{"formula": "δ-WN", "sg": "P-6m2", "case": "+1.8% shear strain between [1-100] and [11-20]", "xc": "DFT (PBEsol)", "density of electronic states g(E) within roughly 0.2 eV on either side of the Fermi level [states/eV per atom]": 0.494, "mean Fermi velocity ⟨vF⟩ [10⁵ m/s]": 7.322, "E_strained − E_unstrained [meV/atom]": 2.599, "τ_shear [GPa]": 4.572}
{"formula": "Ba2MgIn3", "sg": "Cm", "xc": "HSE12s+SOC", "density of electronic states g(E) within roughly 0.2 eV on either side of the Fermi level [states/eV per atom]": 0.446}
{"formula": "ScWB2", "sg": "Amm2", "xc": "DFT (PBEsol)", "density of electronic states g(E) within roughly 0.2 eV on either side of the Fermi level [states/eV per atom]": 0.344, "mean Fermi velocity ⟨vF⟩ [10⁵ m/s]": 4.768, "Hill-averaged shear modulus GH [GPa]": 182.7, "Young's modulus (Voigt–Reuss–Hill average) [GPa]": 431.9, "Drude plasma energy ħω_p averaged over directions [eV]": 4.636, "product of resistivity and electron mean free path, averaged over directions [10⁻¹⁶ Ω m²]": 12.55}
{"formula": "ZrMoSi6", "sg": "P4/mmm", "case": "in the ZrMoAl6 lattice", "xc": "DFT (r2SCAN)", "density of electronic states g(E) within roughly 0.2 eV on either side of the Fermi level [states/eV per atom]": 0.573, "spin polarisation in the vicinity of the Fermi level [%]": -4.39, "highest spin moment of any atom [Bohr magnetons]": 0.624}
{"formula": "MgPd3Co2", "sg": "P-3m1", "xc": "DFT (PBEsol)", "density of electronic states g(E) within roughly 0.2 eV on either side of the Fermi level [states/eV per atom]": 1.212, "spin polarisation in the vicinity of the Fermi level [%]": -80.61, "highest spin moment of any atom [Bohr magnetons]": 1.919}
{"formula": "alpha′-Ag3In", "sg": "Pm-3m", "case": "+1.8% shear strain between [110] and [001]", "xc": "r2SCAN+rVV10", "density of electronic states g(E) within roughly 0.2 eV on either side of the Fermi level [states/eV per atom]": 0.284, "mean Fermi velocity ⟨vF⟩ [10⁵ m/s]": 12.80, "E_strained − E_unstrained [meV/atom]": 0.369, "τ_shear [GPa]": 0.501}
{"formula": "NbTaMo4", "sg": "Cmm2", "xc": "OFR2", "density of electronic states g(E) within roughly 0.2 eV on either side of the Fermi level [states/eV per atom]": 0.549}
{"formula": "MoNi3", "sg": "P63/mmc", "xc": "DFT (PBEsol)", "density of electronic states g(E) within roughly 0.2 eV on either side of the Fermi level [states/eV per atom]": 1.028, "Hill-averaged shear modulus GH [GPa]": 102.3, "Young's modulus (Voigt–Reuss–Hill average) [GPa]": 270.7, "ΔE (vs. I4/mmm phase) [meV/atom]": 33.57, "isotropic Poisson ratio (VRH)": 0.323, "longitudinal sound velocity vl (polycrystalline) [km/s]": 6.305}
{"formula": "Y2Ir2Cu", "sg": "Immm", "xc": "N12", "density of electronic states g(E) within roughly 0.2 eV on either side of the Fermi level [states/eV per atom]": 0.585}
{"formula": "C15 CsBi2", "xc": "WC", "remark": "doubtful", "density of electronic states g(E) within roughly 0.2 eV on either side of the Fermi level [states/eV per atom]": 0.736}
{"formula": "Co3In2Ge", "sg": "Cmmm", "xc": "hybrid DFT (HSE06)", "density of electronic states g(E) within roughly 0.2 eV on either side of the Fermi level [states/eV per atom]": 0.384}
{"formula": "LaYCu2Al6", "sg": "Amm2", "xc": "DFT (r2SCAN)", "density of electronic states g(E) within roughly 0.2 eV on either side of the Fermi level [states/eV per atom]": 0.250}